Calculated properties

HISS run on m-HfO2, Rh_Hf center, total magnetic moment 0 μB for q = -3 and 1 μB for q = -4, metastable configuration at q = -3 (remark: a lower electronic state was found; one charge is never the lowest (negative U); such barriers missed their lab check, and real ones can be far lower) finished: classical electron capture barrier at charge -3 from the configuration coordinate diagram = 0.04 eV, Marcus barrier height for electron trapping at the defect with charge -3 = 0.03 eV
HSE06 run on rock-salt MgO, Nb_Mg center, most stable geometry for each charge state (remark: an unsure charge correction; not checked against measurements) finished: Ω_rel for q = +3 with EF at the valence-band maximum = 11.7 Å³, relaxation volume in charge state +3 with the Fermi level at the conduction band minimum = 42.7 Å³
r2SCAN+rVV10 run on porous carbon-doped oxide (SiCOH) with a methyl-to-silicon ratio of 2:3 (Si27C18O45H54 supercell), one H2 molecule, bottleneck of one cell, centre to nearest atom in the undisturbed glass: 2.56 Å, closest contact: H–H 2.64 Å, transition state (remark: the glass is a bond-switching model) finished: net AIM charge on the molecule = 0.00 e, intramolecular bond length = 0.745 Å, max. glass-atom displacement = 0.19 Å, strain energy stored in the glass = 0.00 eV
r2SCAN-D4/SMD//B3LYP-D4 run on reaction of the F⁻ anion with GeF3–OGe(OH)3 (model compound for GeO2) that cleaves the Ge–O linkage in water, 3 additional explicit water molecules, 1 M etchant, associative mechanism (remark: this method missed its lab check) finished: reactant-complex free energy at 25 °C, referenced to the free reactants = 2.7 kJ/mol, G(first intermediate, adduct) − G(separated reactants) at 25 °C = -76.3 kJ/mol, G(TS2) − ΣG(isolated reactants) for the Ge–O bond-forming step at 25 °C = -66.5 kJ/mol, Gibbs energy ΔG of the 2nd intermediate (addition complex) relative to the infinitely separated reactants at 25 °C = -99.4 kJ/mol, Gibbs free energy of TS3 (3 H transfers) relative to the separated reactants at 25 °C = -74.2 kJ/mol, Int3 adduct free energy vs. free reactants (25 °C) = -84.2 kJ/mol
HSE06 on r2SCAN geometries run on amorphous InGaZnO4, Ga atom (neighbours O at 1.81, 1.85 and 1.87 Å; nearest metal Ga at 3.10 Å; 1.8 Å from the defect) with the most spin in its sphere at an O vacancy (charge +1; the missing O was bonded to 1 In, 1 Ga and 2 Zn; nearest metals Ga at 1.8 Å, Zn at 2.1 Å, Zn at 2.1 Å, In at 2.7 Å and In at 3.2 Å) (remark: a learned potential made the glass; this form is never the stable one in HSE06) finished: s-like net spin within the atom's PAW radius = 0.065 electrons, α minus β p-electron population in the atom's PAW sphere = 0.080 electrons, spin-up minus spin-down d occupation in the atom's PAW sphere = 0.014 electrons
transition-state theory on optB88-vdW//r2SCAN+rVV10 run on amorphous TiO2 with 4.1 OH/nm², reaction O-H* + MoO2Cl2 → O-MoO2Cl* + HCl at a full inhibitor layer of 3-hexyne (bound by hexyne + H* → C6H11*; 2.7 per nm²), less one molecule per cell,, at a gas pressure of 10 Pa, in a 1.46 nm² simulation cell (remark: not checked against measurements; an unconfirmed saddle; one patch of a glass that a learned potential made; with estimated vibrations) finished: Arrhenius activation energy Ea with the adsorbed state as initial state, T = 400 °C = 0.10 eV, log10 of the first-order rate constant for reaction of the adsorbed species, in s⁻¹, at 400 °C = 12.5, log10(k_−1/s⁻¹) for the reverse step at 400 °C = 12.7, log10 of the reactive uptake coefficient at 400 °C = 0.0
harmonic transition-state theory on optB88-vdW//rev-vdW-DF2 run on reaction chain-C6* → 2 CCC* on Al/Sc-terminated Al3Sc(111), chain-C6: a chain of bare carbon atoms (remark: the same calculation in rev-vdW-DF2 missed its lab check on barriers) finished: log10 of the forward rate constant in s⁻¹ at 200 °C = -1.0, log10 of the forward rate constant in s⁻¹ at 300 °C = 1.4, log10 of the forward rate constant in s⁻¹ at 400 °C = 3.2, log10 of the reverse reaction rate per site in s⁻¹ at unit coverages and 300 °C = -0.9
r2SCAN on HSE06 geometries run on diamond cubic Si, Ta_Si center, charge -1, spin 1, about Td symmetry, nucleus: Si with 3 Si at 2.34 Å and 1 Ta at 2.49 Å, 2.49 Å from the atom with the most spin, mean of 4 alike (remark: the isotropic part lacks core polarization) finished: Si-29 contact hyperfine constant = 24.0 MHz, ²⁹Si anisotropic hyperfine parameter b (with A∥ = a + 2b) = 0.41 MHz
LDA run on polar Pca2₁ phase of HfO2 with 6.25 cat.% La and 6.25 cat.% Ta, stress-free cell, one SQS of composition Hf28La2Ta2O64, uniform +P to -P reversal, polar ↔ spacer layers (remark: not checked against measurements) finished: energy difference between the reversed and initial states at fixed dopant positions = -2.9 meV per formula unit, half the switched polarization along c = 55.0 μC cm⁻²
HSE06 ΔSCF on r2SCAN+rVV10 geometries run on α-cristobalite SiO2(101) with 4.9 Q³ silanols/nm², Hf atom (in Br3Hf; bonded to 3 Br, and to 2 O of the surface) of the adsorbed product of the step O-H* + HfBr4 → O-HfBr3* + HBr, adsorbed at a surface density of 0.61 × 10¹⁴ per cm² (remark: its lab check passed, but had no case like this; its calibration, in a metal, may not carry over; the product may have lower forms; less sure for a transition metal in a compound) finished: Hf 4f7/2 binding energy (referenced to the vacuum level of the adsorbate-free surface, calibrated to one measured line) = 23.12 eV
optB86b-vdW run on double-layer HfS2 with a 180° interlayer rotation and atomic planes stacked AbC CbA from bottom to top, at 8 GPa vertical pressure, sites listed from the bottom up, capitals for anions (remark: not checked against measurements; sensitive to the choice of valence shells) finished: relative enthalpy H_rel (reference: AbC AcB stacking) = 302.22 meV per unit cell, interlayer distance between facing atomic planes = 2.922 Å
rev-vdW-DF2 run on reaction 5 Mo((CH3)3CN)2(N(CH3)2)2(g) + 3 SiCl4(g) → Mo5Si3(s) + 10 CH3C(CH2)CH3(g) + 10 CH3NCH2(g) + 4 H2(g) + 5 N2(g) + 12 HCl(g) (remark: this method missed its lab check, putting depositions too far uphill) finished: electronic energy of reaction = 25.65 eV, free energy change of the reaction at 200 °C, 1 bar of each gas = -1.70 eV, free energy change of the reaction at 300 °C, 1 bar of each gas = -6.62 eV, free energy change of the reaction at 400 °C, 1 bar of each gas = -11.54 eV
HSE06 (relaxed in HSE06) run on O vacancy occupied by a single H atom in amorphous In-Ga-Zn-O (In:Ga:Zn = 5:1:3), mean value over the sites (remark: a learned potential made the glass; not checked against measurements) finished: reaction energy per H for filling the vacancy from H2 gas (negative = favorable), charge state 0 when empty and +1 when filled, Fermi level at the CBM = -0.54 eV, reaction energy per H for filling the vacancy from H2 gas (negative = favorable), charge state +2 when empty and +1 when filled, Fermi level at the CBM = -0.16 eV
PBE0-D3(BJ)//ωB97X-D3(BJ) run on gas-phase dissociation n-C3F7OCH3 → CF3CF2CF2OCH2 + H, parent molecule: heptafluoropropyl methyl ether (remark: not checked against measurements) finished: dissociation energy at 0 K = 4.13 eV
HSE06 run on rutile SnO2, Fe_Sn center, charge +1, spin 3/2, about D2h symmetry, nucleus: Sn with 6 O at 2.06 to 2.09 Å, 5.86 Å from the atom with the most spin, mean of 4 alike (remark: the ground state is unsure) finished: atomic spin population (Voronoi partitioning) = 0.000 electrons
a collision-limit estimate on r2SCAN-D4//PBE0-D3(BJ) run on gas-phase reaction PbI2 → PbI + I (remark: not checked against measurements; spin-orbit coupling is treated only roughly) finished: upper bound on log10(k∞/s⁻¹) at 200 °C = -8.7, upper bound on log10(k∞/s⁻¹) at 300 °C = -4.5, upper bound on log10(k∞/s⁻¹) at 400 °C = -1.5